First-principles data

With DFT (LDA), we obtain for the (001) orthorhombic NiGe surface (8.5 Å film) a workfunction of 4.76 eV.
Calculations on a Sb-for-S substitution (Sb_S) in a sheet of hafnium sulfide (HfS₂) (4.17% Sb) with DFT-HSE06 (remark: doubtful: the k-mesh, or the interpolation on it, may be too coarse) yield an E_vac − E_CBM of 5.43 eV.